monoclinic SnSi2GeO8 (#5) by GGA-PBEsol -> lattice constant a 7.136 Å, lattice constant b 7.121 Å, lattice constant c 7.248 Å, density 3.385 g/cm³, mean distance to the nearest neighbour 1.666 Å, β of the conventional cell 90.00 °
CuPt-ordered In0.5Ga0.5As (#160), -0.5% biaxial strain in the (0001) plane by GGA-PBE -> lattice constant a 4.200 Å, lattice constant c 20.79 Å, density 5.247 g/cm³, mean distance to the nearest neighbour 2.533 Å, shortest distance from Ga to its first shell of neighbours 2.483 Å, longest distance from Ga to its first shell of neighbours 2.547 Å
monoclinic Ni3Pt (#12) by GGA-PBE -> lattice constant a 8.950 Å, lattice constant b 5.167 Å, lattice constant c 4.468 Å, density 12.62 g/cm³, mean distance to the nearest neighbour 2.538 Å, β of the conventional cell 108.9 °
monoclinic AlGa3In2P6 (#8), at 6 GPa by r²SCAN -> lattice constant a 19.17 Å, lattice constant b 3.550 Å, lattice constant c 6.872 Å, density 4.752 g/cm³, mean distance to the nearest neighbour 2.368 Å, shortest distance from Al to its first shell of neighbours 2.353 Å
WReTe4 (P-6m2) by rev-vdW-DF2 -> lattice constant a 3.600 Å, lattice constant c 13.74 Å, density 9.482 g/cm³, mean distance to the nearest neighbour 2.720 Å, shortest distance from W to its first shell of neighbours 2.748 Å, longest distance from W to its first shell of neighbours 2.748 Å
Si2GeSn (Cm), -0.5% biaxial strain in the (001) plane by GGA-PBEsol -> lattice constant a 21.07 Å, lattice constant b 4.029 Å, lattice constant c 6.710 Å, density 4.329 g/cm³, mean distance to the nearest neighbour 2.427 Å, shortest distance from Ge to its first shell of neighbours 2.368 Å
orthorhombic NiCoFe3 (#42), -3.6% biaxial strain in the (100) plane by GGA-PBEsol -> lattice constant a 3.033 Å, lattice constant b 3.786 Å, lattice constant c 18.85 Å, density 8.753 g/cm³, mean distance to the nearest neighbour 2.406 Å, shortest distance from Co to its first shell of neighbours 2.421 Å
rhombohedral Ag2AlBZrO6 (#160) by GGA-PBE -> lattice constant a 5.564 Å, lattice constant c 16.55 Å, density 4.947 g/cm³, mean distance to the nearest neighbour 1.795 Å
tetragonal GaInO3 (#140) by GGA-PBE -> lattice constant a 5.545 Å, lattice constant c 7.335 Å, density 6.850 g/cm³, mean distance to the nearest neighbour 2.010 Å, shortest distance from O to its first shell of neighbours 1.834 Å, longest distance from O to its first shell of neighbours 2.245 Å
TiMoIr3Co3 (Pm) by GGA-PBE -> lattice constant a 5.331 Å, lattice constant b 4.263 Å, lattice constant c 5.338 Å, density 14.14 g/cm³, mean distance to the nearest neighbour 2.589 Å, β of the conventional cell 119.7 °
tetragonal Pt4YLaSi4 (#99) by GGA-PBEsol -> lattice constant a 4.209 Å, lattice constant c 9.815 Å, density 10.70 g/cm³, mean distance to the nearest neighbour 2.575 Å
rhombohedral InGaZnO4 (IGZO) (#160), +1.6% uniaxial strain along [11-20] by GGA-PBE -> lattice constant a 3.358 Å, lattice constant c 26.03 Å, density 6.085 g/cm³, mean distance to the nearest neighbour 2.010 Å, shortest distance from In to its first shell of neighbours 2.207 Å, longest distance from In to its first shell of neighbours 2.234 Å; vs expt.: InGaZnO4 (amorphous): density = 5.9 g/cm³ (film, X-ray reflectivity)